MS2 predicts that TaCrN2 [P-6m2] has a magnetization M of 0.24 Bohr magnetons per atom.
PBE predicts that the (10-10) surface of wurtzite MgTe [P63mc] (15.8 Å film) (remark: doubtful: it includes the strain energy of another functional's geometry) has an E_surf of 0.32 J m-2.
PBE predicts that the B2PSb(11-20) surface [P3m1] (3.5 Å thick film) has an E_surf of 0.69 J m-2.
PBEsol predicts that a neutral N vacancy (VN) (site 3 of 4) in YSc2N3 [P2/m] (supercell size: 24 atoms, reference: pure elements) has a formation enthalpy of 3.51 eV.